Computed values

bulk InP (F-43m) in which 1.56% of the indium sites are occupied by cadmium (impurity density 3.1×10²⁰ cm⁻³), regular array of uncharged dopant atoms, r2SCAN+rVV10-optimized cell of the undoped host, spin-orbit effects omitted / TASK on r2SCAN geometries (remark: not checked against measurements) / shift of the valence band edge on doping (aligned at the host's cores) 0.058 eV / spectral weight kept by the valence band edge 95 % / share of the valence band edge on Cd 1.8 % / shift of the conduction band edge on doping (aligned at the host's cores) 0.030 eV / spectral weight kept by the conduction band edge 99 % / share of the conduction band edge on Cd 0.3 %
bulk InAs (F-43m) in which 3.12% of the arsenic sites are occupied by oxygen (impurity density 5.6×10²⁰ cm⁻³), regular array of uncharged dopant atoms, r2SCAN+rVV10-optimized cell of the undoped host, spin-orbit effects omitted / LAK on r2SCAN geometries (remark: not checked against measurements; its carriers are neither clearly free nor bound) / shift of the valence band edge on doping (aligned at the host's cores) -0.059 eV / spectral weight kept by the valence band edge 92 % / share of the valence band edge on O 0.9 %